At the DFT-HSE06 level, CeTi2O5 (Pmmn) shows a formation energy of -3.3 eV per atom.